First-principles data

With LDA, we obtain for CoFe2Pt4Ni5 in Pmm2 an E_f of -0.09 eV atom⁻¹.
With PBEsol, we obtain for lutetium nickel borocarbide in I4/mmm an E_f of -0.54 eV atom⁻¹.